Computed values

Within CHGNet 0.3.0 (machine-learned potential), W8Hg (I4/mmm) (+2.4% uniaxial strain along [001]) is found to have a volume of 16.5 Å³ per atom.